DFT results

Formula & Case & Method & Remark & Result \\
\hline
amorphous SiO₂ slab with a coverage of 4.1 OH nm⁻², holding the O-Ru(PhEt)(Et-chd·H)* complex from addition of Ru(PhEt)(Et-chd) to O-H* & H2 adsorbed, 1.45 nm² periodic slab model & r²SCAN+rVV10 & one patch of a glass that a learned potential made; the precursor's own reaction is doubtful; the slab has a lower form & change in the cell's dipole moment on adsorption (positive if its positive end points outward) -0.01 e Å; zero-point correction to the adsorption energy 0.06 eV; harmonic entropy of adsorption (250 °C, 1 bar) -78 J/(mol K) \\
InGaZnO₄ in the amorphous phase & mean spectrum of 8 random O atoms, defect-free, melt-quenched sample 2, broadened by 1 eV, energy scale aligned to the experimental peak of ZnO & r²SCAN with half a core hole & not checked against measurements; a learned potential made the glass & peak cross-section of the O K-edge absorption (1st of 2 peaks) 0.91 Mb; peak cross-section of the O K-edge absorption (2nd of 2 peaks) 0.98 Mb \\
a free-standing (101) film of 8 cation layers cut from polar orthorhombic (Pca21) Hf0.5Zr0.5O2 & polar axis c, Hf and Zr in alternate planes, with 2 × (F⁻ added on the positive face and O replaced by F on the negative face) per 37 Å² cell & HSE06 on r²SCAN+rVV10 geometries & this method missed its lab check; it may have no barrier to the lower form; only metastable; the k-mesh can miss a band edge & ionisation energy (from the bulk band edge, polarization's positive face) 6.78 eV; ionisation energy (from the bulk band edge, polarization's negative face) 7.99 eV \\
CH₃C(CH₂)CH₂* → TMM* + H* on the Ru(0001) surface & tmm: trimethylenemethane & rev-vdW-DF2 & - & C-H distance in the transition state (breaking bond) 1.43 Å; magnitude of the transition state's imaginary frequency (rigid slab) 812 cm-1; net Bader charge on the adsorbate in the transition state -0.33 e; zero-point correction to the forward barrier -0.06 eV \\
HfO₂ in space group Pca2₁ (No. 29) & stress-free, lowest unconstrained path found for polarization reversal in 32 formula units & r²SCAN+rVV10 & not checked against measurements & switching barrier 60.9 meV per formula unit \\
SiH(ads) on Mo(111) & periodic surface cell of 1.2 square nanometres & optB88-vdW//rev-vdW-DF2 & lies above a mixture of thinner and denser layers in rev-vdW-DF2 & mean formation energy per adsorbate (3.3 per nm², against SiH4(g) and H2(g)) -2.00 eV \\
gas-phase reaction Zr(NMe2)(OiPr)3 → Zr(OiPr)3 + NMe2 & - & ωB97M-V//PBE0-D3(BJ) & not checked against measurements & bond dissociation enthalpy at 298 K 357.1 kJ/mol; Gibbs energy of reaction at 298 K and 1 bar 295 kJ/mol; Gibbs energy of reaction at 500 K and 1 bar 251 kJ/mol; Gibbs energy of reaction at 700 K and 1 bar 208 kJ/mol \\
Si(100)-(2×1) passivated with one Cl per dimer atom (two per dimer) & etch step (*Ge)SiCl3 + Cl(g) → *Ge• + SiCl4(g) (Cl• breaking the last Si-Ge back bond, from the Si side; once the site has reacted with 2 Cl2; Ge in place of two of the site's Si neighbours), in-plane supercell area: 1.18 nm2 & HSE06-D3(BJ)//r²SCAN+rVV10 & this method missed its lab check on barriers; includes the strain of a crowded layer; semilocal DFT tends to lower or remove radicals' barriers & activation barrier (from the adsorbed state) 0.60 eV; reverse barrier (from the adsorbed products) 4.91 eV \\
amorphous In-Ga-Zn oxide (In:Ga:Zn = 2:1:1) & Zn atom (bonded to 4 O; 3.83 Å from the defect) at an O vacancy (charge 0; the missing O was bonded to 2 In and 1 Ga; nearest metals Ga at 1.6 Å, In at 1.7 Å, In at 2.2 Å, Zn at 3.8 Å and In at 3.9 Å) & HSE06 on r²SCAN geometries & such values missed their lab check; a learned potential made the glass & quadrupole coupling C_Q of ⁶⁷Zn -17.1 MHz \\
isolated neutral K–Hg atom pair & pair energy minus the sum of the isolated-atom energies, lowest state found & scalar-relativistic r²SCAN & not checked against measurements & interaction energy (0.3 Å apart) 8739.3 eV; interaction energy (0.35 Å apart) 5885.5 eV; interaction energy (0.4 Å apart) 4073.8 eV; interaction energy (0.45 Å apart) 2887.9 eV; interaction energy (0.5 Å apart) 2101.6 eV; interaction energy (0.6 Å apart) 1191.0 eV \\
the gas-phase reaction YCl2(OiPr) → YCl2 + OiPr & - & ωB97M(2)//PBE0-D3(BJ) & not checked against measurements & bond dissociation enthalpy at 298 K 495.7 kJ/mol \\